{"formula": "Au₂Sn₃(10-11) surface", "sg": "R-3c, rhombohedral", "case": "slab thickness = 11.7 Å", "xc": "AM05", "remark": "doubtful: it includes the strain energy of another functional's geometry", "γ_surf [J/m^2]": 0.47}
{"formula": "Zr12AgAl3", "sg": "P4/mmm", "case": "neutral Al-on-Zr antisite (site 5 of 5), 32-atom cell, from the pure elements", "xc": "OFR2", "remark": "doubtful: it includes the strain energy of another functional's geometry", "formation energy [eV]": 0.03}
{"formula": "MgZnHg₄Se₆", "sg": "Cm, monoclinic", "xc": "r2SCAN", "MgHg₂Se₃–ZnHg₂Se₃ mixing energy (Imm2 endmembers as reference) [meV atom⁻¹]": 1.020}
{"formula": "Rb₂CrF₆", "sg": "Fm-3m, cubic", "xc": "r2SCAN", "remark": "doubtful: the run may have ended in a false, metastable or unconverged electronic or spin state", "density of states within about 0.4 eV of the Fermi energy [states/eV per atom]": 0.465, "largest atomic spin magnetic moment [Bohr magnetons]": 1.773}
{"formula": "HfZrTaSe6", "sg": "P3m1", "case": "Te substituting for Se (site 2 of 6), 1 in 24", "xc": "LDA", "density of states within about 0.4 eV of the Fermi energy [states/eV per atom]": 0.322}
{"formula": "MnAlF₅", "sg": "Cmcm, orthorhombic", "case": "Si(Al), site fraction 1/6", "xc": "r²SCAN+rVV10", "remark": "doubtful: the moment doesn't fit the electron count, so bands are partly filled on this k-mesh", "total spin magnetic moment of the cell [Bohr magnetons]": 29.11, "largest atomic spin magnetic moment [Bohr magnetons]": 4.254}
{"formula": "Ga₂STe₂(100) surface", "sg": "Imm2, orthorhombic", "case": "slab thickness = 6.2 Å", "xc": "HSEsol+SOC", "CBM depth below vacuum [eV]": 3.85}
{"formula": "CsLi₂Sb(100) surface", "sg": "Pmmn, orthorhombic", "case": "slab thickness = 9.5 Å", "xc": "r²SCAN+SOC", "CBM depth below vacuum [eV]": 1.94}
{"formula": "SnZnGe₂O₆(001) surface", "sg": "C2/c, monoclinic", "case": "slab thickness = 10.6 Å", "xc": "HSE06", "VBM depth below vacuum [eV]": 6.50}
{"formula": "SrIrBN", "sg": "P4/nmm", "case": "(100) surface, 5.6 Å film", "xc": "PBEsol", "density of states within about 0.2 eV of the Fermi energy [states/eV per atom]": 0.361}
{"formula": "Y6Ge2Se3S", "sg": "P-1", "case": "neutral Y vacancy (next to 3 Ge and 3 Se), 36-atom cell, from the pure elements", "xc": "HSE06", "remark": "doubtful: it includes the strain energy of another functional's geometry", "formation energy [eV]": 3.79}
{"formula": "Hf₄SSe₃Te₄", "sg": "Pm, monoclinic", "case": "V(Hf)⁰ (site 1 of 4), pure-element reservoirs, 24-atom supercell", "xc": "rVV10", "formation energy [eV]": 4.16}
{"formula": "MgPd₈(100) surface", "sg": "I4/mmm, tetragonal", "case": "slab thickness = 4.1 Å", "xc": "PET-OMAD-S (machine-learned potential)", "γ_surf [J/m^2]": 1.93}
{"formula": "LaRu", "sg": "P6₃/mmc, hexagonal", "xc": "r2SCAN", "theoretical energy gap [eV]": 0.00}
{"formula": "SrS₆", "sg": "C2/c, monoclinic", "xc": "PBEsol", "static dielectric constant": 17.0}
{"formula": "B2 AgCd(110) surface", "case": "slab thickness = 9.4 Å", "xc": "r2SCAN", "γ_surf [J/m^2]": 0.79}